formula & space group & theory & result \\
\hline
Ge4YZr2 & Immm, No. 71 & HISS+SOC & calculated energy gap 0.0 eV \\
Al4S4TeSe & Cm & rev-vdW-DF2 & conduction-band effective mass 0.60 mₑ \\
BaRhSi & P213, No. 198 & SevenNet-0 (machine-learned potential) & cell volume per atom 25 Å³ per atom \\
F4LiNa2 & Fd-3m, No. 227 & SevenNet-l3i5 (machine-learned potential) & ΔH_f -2.4 eV per atom \\